Computed values

Crystal  Space group  System  Method  Remark  Electron affinity [eV]
SnSr4Se5  I4  (110) surface, outermost layer a half-occupied layer of SnSe, subsurface SrSe, from the bulk band edges  HSE06 hybrid DFT  -  2.43
MgAgAs-type SnAuEr  -  (311) surface, outermost layer a half-occupied layer of Au, subsurface Sn, from the bulk band edges  r2SCAN meta-GGA  4f levels left out  3.94
Mn2Bi3Sb3O14  R-3m  (01-12) surface, outermost layer a half-occupied layer of Bi2Sb2, subsurface O, from the bulk band edges  HSE06 hybrid DFT  -  2.00
Ba5Sb3  P63/mcm  (0001) surface, ending in half a plane of Ba over Ba3Sb3, from the bulk band edges  r2SCAN+rVV10  -  1.81